First-principles data

r2SCAN+rVV10 gives the reaction Al-O + HF → Al-F + H-O of one molecule with one Al-O bond in amorphous phase of Al₂O₃ (at one 1.85 Å bond picked for a low transition state, with the attacked Al bonded to 5 O, and the leaving O to 3 Al at angles of 92° and 145° to the bond, in the product) (remark: a learned potential made the glass; the attacked bond doesn't fully break) a Bader charge of the attacked Al of 2.52 e, a Bader charge of the leaving O of -1.56 e, a Bader charge of the molecule's F of -0.86 e and a Bader charge of the transferred H of 0.68 e.

transition-state theory on r2SCAN-D4//ωB97M-V predicts that the gas-phase reaction CoCp(CO)2 + NH3 → Co(NH2)(CO)2 + CpH (remark: not checked against measurements; the saddle lies below the separated products; a ground state's spin is unsure; the products need a change of spin; the barrier from the reactants' complex may be much higher) has a log10 of the rate per molecule in s⁻¹ under 100 Pa of the co-reactant (200 °C) of -16.7, a log10 of the rate per molecule in s⁻¹ under 100 Pa of the co-reactant (300 °C) of -13.4 and a log10 of the rate per molecule in s⁻¹ under 100 Pa of the co-reactant (400 °C) of -11.0.

LAK + Boltzmann transport with a constant mean free path gives intermetallic Mg₃Au (space group #194) (r2SCAN structure) (remark: the same calculation in r2SCAN missed its lab check) an apparent carrier density from the size of the mean Hall coefficient at 295 K of 2.53 ×10²² cm⁻³ and a Hall mobility at 295 K per nm of mean free path of 1.69 cm²/(V s).

RPBE on rescaled r2SCAN geometries predicts that Brᵢ diffusion in nickel monoaluminide (NiAl) (space group #221) (remark: not checked against measurements; the small cell strains the interstitial, raising its energy; the small cell strains the saddle, raising its energy) has a migration barrier for diffusion in three dimensions (without zero-point energy) of 0.34 eV and a migration barrier for diffusion in three dimensions (with zero-point energy from r2SCAN) of 0.33 eV.

PBEsol ΔSCF on r2SCAN+rVV10 geometries predicts that an N atom (bonded to N, and to Ru of the surface) of intact adsorbed N2 on bare RuAl (110) substrate (coverage 1.00 per nm²) (remark: its lab check passed, but had no case like this) has a core-level N 1s binding energy (from the Fermi level, calibrated to one measured line) of 400.29 eV.

optB88-vdW//r2SCAN+rVV10 gives the reaction [C2H3O2]* + TiCl4 → Cl* + [C2H3O2]TiCl3 at a full inhibitor layer of acetic acid (bound by AcOH + OH* → C2H3O2* + H2O; 3.4 per nm²) on amorphous SiO2 with 4.1 OH per nm² (1.45 nm² cell) (remark: not checked against measurements; one patch of a glass that a learned potential made; the separated products may be too high; the slab has a lower form) a reaction energy (from the separated reactants to the separated products) of 0.34 eV.

ωB97M-V with measured sublimation enthalpies gives the reaction Ir(cod)Cp(g) + 5/4 CH3CH2OH(g) → Ir(s) + 13/8 cod(g) + 5/4 CH3CHO(g) (cod: 1,5-cyclooctadiene) (remark: this method missed its lab check) a reaction enthalpy at 298 K of 0.29 eV.

ωB97M-V//ωB97X-D3(BJ) predicts that gaseous TiCp(OMe) (name: (cyclopentadienyl)(methoxo)titanium) has a ground-state spin multiplicity of 3.